At the r2SCAN meta-GGA level, Pt3 Y1 (P6₃/mmc) shows a plasma frequency of 4.04 eV, a vF,rms of 3.51 ×10⁵ m/s, a resistivity–mean free path product (ρλ) of 12.0 ×10⁻¹⁶ Ω m², an ωp,min of 3.90 eV, a highest plasma frequency ωp in any direction of 4.11 eV and a resistivity × MFP along the best axis of 11.6 ×10⁻¹⁶ Ω m².

According to r2SCAN meta-GGA, B1 Cu2 Pd4 (C2/m) has a plasma frequency of 5.75 eV, a vF,rms of 7.21 ×10⁵ m/s, a resistivity–mean free path product (ρλ) of 11.4 ×10⁻¹⁶ Ω m², an ωp,min of 5.58 eV, a highest plasma frequency ωp in any direction of 5.95 eV and a resistivity × MFP along the best axis of 11.1 ×10⁻¹⁶ Ω m².

At the r2SCAN meta-GGA level, La1 Sn6 Y1 (P4/mmm) shows a Bader volume averaged over La sites of 22.9 Å³, a Bader volume averaged over Y sites of 17.2 Å³ and a Bader volume averaged over Sn sites of 29.0 Å³.

At the r2SCAN meta-GGA level, Y8MgNi2Al (Imm2) (remark: metallic, and in good metals electrons carry most of the heat) shows a ratio of bulk modulus to shear modulus of 2.33, a longitudinal sound velocity of 4.34 km s⁻¹, a transverse speed of sound of 2.27 km s⁻¹, a Debye-averaged speed of sound of 2.54 km s⁻¹, a Debye temperature TD of 255 K and a minimum lattice thermal conductivity of 0.56 W/m-K.

At the r2SCAN meta-GGA level, BaRh5Sb3 (Cmcm) shows a perceptual lightness L* of 78, a CIE a* of 3, a b* of 2 and a chroma C* of 4.

According to r2SCAN+rVV10, kingite (Al₃(PO₄)₂F₃·7H₂O) has a shortest H–O bond length of 0.97 Å, a shortest P–O bond length of 1.52 Å, a shortest H–F bond length of 1.59 Å, a shortest Al–F bond length of 1.82 Å and a shortest Al–O bond length of 1.82 Å.

According to r2SCAN+U, Fe1 O4 Rh1 (P2₁/c) has a volume per atom of 10 Å³ per atom.

At the r2SCAN meta-GGA level, Hf4CuGa3 (Pmm2) shows an ε2 at 0.5 eV excluding the intraband (Drude) term of 46, an ε2 at 0.75 eV excluding the intraband (Drude) term of 40, an ε2 at 1 eV excluding the intraband (Drude) term of 29, an ε2 at 1.25 eV excluding the intraband (Drude) term of 24, an ε2 at 1.5 eV excluding the intraband (Drude) term of 18 and an ε2 at 2 eV excluding the intraband (Drude) term of 11.

At the r2SCAN meta-GGA level, Ti4SnBiN2 (P-6m2) shows a plasma frequency of 4.85 eV, a vF,rms of 4.76 ×10⁵ m/s, a resistivity–mean free path product (ρλ) of 10.9 ×10⁻¹⁶ Ω m², an ωp,min of 2.99 eV, a highest plasma frequency ωp in any direction of 5.55 eV and a resistivity × MFP along the best axis of 8.18 ×10⁻¹⁶ Ω m².

At the r2SCAN meta-GGA level, Ca2 Rh3 Si1 (P6₃/mmc) shows a ħω_p (intraband, unscreened) of 3.81 eV, a smallest principal Drude plasma energy ħω_p of 3.08 eV, an energy of the lowest plasmon mode of 11.57 eV, a Q_LSP (−ε′/ε″) at 633 nm of 0.15, a total solar absorptance of an opaque surface of 39 % and a luminous transmittance of a 10 nm thick film of 23 %.

At the r2SCAN meta-GGA level, Al1 Pt2 Zn3 (Fd3̄m) shows a shortest Pt–Zn bond length of 2.53 Å and a shortest Pt–Al bond length of 2.54 Å.

At the r2SCAN meta-GGA level, Mg1 Pt6 Rh1 (P4/mmm) shows a Bader volume averaged over Mg sites of 4.9 Å³, a Bader volume averaged over Rh sites of 13.4 Å³ and a Bader volume averaged over Pt sites of 17.1 Å³.

At the r2SCAN meta-GGA level, Ga17 In2 (R3̄m) shows a ρλ along the worst axis of 11.1 ×10⁻¹⁶ Ω m².

At the r2SCAN meta-GGA level, Sc5SeS4 (Immm) shows a luminous transmittance of a 10 nm thick film of 77 %, a width of the energy range where the principal components of Re ε differ in sign of 0.00 eV and an average interband contribution to Im(ε) in the 800–2500 nm range of 5.2.

According to HSE06 hybrid DFT, P1 Pt1 Rh1 (Pcca) has a theoretical VBM–CBM gap of 0.0 eV.

At the r2SCAN+U level, Ag7 F12 Ni1 (R3̄) shows an Ag 4d projected DOS at the Fermi level (states/eV per Ag atom) of 0.54, a Ni 3d projected DOS at the Fermi level (states/eV per Ni atom) of 0.039 and a F 2p projected DOS at the Fermi level (states/eV per F atom) of 0.15.